Task: estimate the r2SCAN+D3(BJ)-ATM result for Na2LaO6I in R-3.
Answer: theoretical largest eigenvalue gap in the neighborhood of the Fermi level 3.585 eV and theoretical HOMO-LUMO gap 3.585 eV

Task: estimate the r2SCAN+rVV10+SOC result for Nb substituting for Si in A15 Mo3Si in Pm-3n (12.5% Nb).
Answer: density of states N(E) averaged over approximately E$_{F}$ ± 0.4 eV 0.522 states/eV per atom

Task: estimate the r2SCAN+rVV10 result for the (110) surface of beta-RbCrCl3 in C2/m (12.0 Å film) (remark: not the ground state).
Answer: net magnetic moment μ 0.80 μB per atom

Q: What does GGA-PBEsol give for the (001) face of orthorhombic CrIrCo$_{2}$ in Cmcm (8.0 Å slab) (remark: doubtful)?
A: The vacuum work function is 5.27 eV.

Q: What does GGA-PBEsol give for tetragonal HfZrCoSi$_{2}$ in I$\bar{4}$m2 (remark: doubtful: it relaxed to a cell whose proportions differ from the given one's by over 8%)?
A: The bulk modulus B$_{0}$ is 149 GPa.

Task: estimate the BEEF-vdW result for the (100) face of tetragonal NbTe$_{4}$ in P4/mcc (19.5 Å slab).
Answer: vacuum work function 4.94 eV

Q: What does GGA-PBEsol give for PbCd3Se2Te2 in Amm2?
A: The theoretical band gap is 0.80 eV.

Q: What does HSE give for a neutral Zn-on-Pd antisite in LaPdZnGe2 in I-4m2 (25-atom cell) (remark: doubtful: the average over energy may be far from the value at the Fermi level itself, and can even change the other way)?
A: The density of states N(E) averaged over approximately E$_{F}$ ± 0.4 eV is 0.183 states/eV per atom.

Task: estimate the HSE result for rhombohedral In$_{5}$Te$_{2}$Se$_{2}$S in R3m.
Answer: density of states N(E) averaged over approximately E$_{F}$ ± 0.4 eV 0.288 states/eV per atom

Task: estimate the r²SCAN result for tetragonal LaNiAgSi$_{2}$ in P4/nmm.
Answer: mean atomic volume 17.8 Å³/atom

Q: What does r²SCAN give for La2CoMnO6 in R-3?
A: The density of states N(E) averaged over approximately E$_{F}$ ± 0.2 eV is 0.442 states/eV per atom, the spin polarisation in the vicinity of the Fermi level is -100 % and the maximum site-projected spin moment is 2.753 μ_B.

Task: estimate the MACE-MPA-0 (machine-learned potential) result for Ge substituting for Hg in Cu2HgSnTe4 in I-42m (1 in 4).
Answer: energy of substitution 0.74 eV